Calculated properties

LAK ΔSCF on r²SCAN geometries predicts that a Ga atom (with a share of the trapped electrons; neighbours O at 1.89, 1.93 and 1.98 Å; nearest metal Zn at 2.56 Å; 1.68 Å from the defect) at an O vacancy (charge 0; the missing O was bonded to 1 In, 1 Ga and 2 Zn; nearest metals Zn at 1.7 Å, Zn at 1.7 Å, Ga at 1.7 Å, In at 2.4 Å and In at 3.4 Å) in amorphous InGaZnO4 (cooled at 270 K/ps) (remark: not checked against measurements; a learned potential made the glass; includes a lasting rearrangement of the glass) has a Ga 2p binding energy relative to the average for gallium in the defect-free film of -0.56 eV.
LAK ΔSCF on r²SCAN geometries predicts that a Ga atom (neighbours O at 1.86, 1.86, 1.87 and 1.90 Å; nearest metal Ga at 2.85 Å) in non-crystalline Ga$_2$O$_3$ (quenched structure 3, no defects) (remark: not checked against measurements; a learned potential made the glass) has a Ga 2p binding energy relative to the average for gallium in the defect-free film of 0.22 eV.